DFT results

Task: estimate the SevenNet-l3i5 (machine-learned potential) result for Pt3SO3 (space group R-3c) (remark: doubtful: the cell and its end members may not have kept one structure).
Answer: energy of mixing from Pt3O4 and Pt3S4 in the Pm-3n structure 48.46 meV/atom